{"formula": "beta-PbTeO₃", "case": "nitrogen substituting for oxygen (N_O), 4a (0.06, 0.88, 0.95)", "xc": "HSE06", "triple donor level (+3/+2) above Ev [eV]": 0.63, "triple donor level (+3/+2) below Ec [eV]": 3.19}
{"formula": "La1 Ru3 Si2(101̄0)", "sg": "No. 191", "case": "Si termination above 2 Ru", "xc": "r2SCAN", "work function [eV]": 4.9}
{"formula": "Ti1 W5(110)", "sg": "No. 65", "case": "W termination above W, W, W and W", "xc": "r2SCAN", "work function [eV]": 4.3}
{"formula": "Nb1 P1 V1(001)", "sg": "No. 62", "case": "Nb termination above P", "xc": "r2SCAN", "work function [eV]": 4.2}